Simulation summary

Q: What does r2SCAN+rVV10 give for a surface N atom (bonded to 3 Si; 1.2 Å below the surface's top heavy atom; one of 3 alike) of β-Si3N4(0001) with 6.0 NH2 and 6.0 NH per nm²?
A: The internuclear distance of the nitrogen-silicon bond is 1.73 Å.